First-principles data

| Compound | Case | Method | Remark | Shortest Cl_ads–Ru_surf bond distance [Å] | Shortest O_ads–Ru_surf bond distance [Å] | Shortest Mo_ads–O_surf bond distance [Å] | Largest adsorption-induced change in Mo-Cl bond length [Å] | Largest adsorption-induced change in Mo-O bond length [Å] |
|---|---|---|---|---|---|---|---|---|
| MoOCl4 on O-precovered Ru(0001) (quarter monolayer, hcp hollows, 2×2 periodicity) | coverage 0.99 per nm², intact | r2SCAN+rVV10 | at best metastable, as a reacted form is lower in r2SCAN+rVV10 | 2.44 | 2.13 | 2.06 | 0.363 | 0.090 |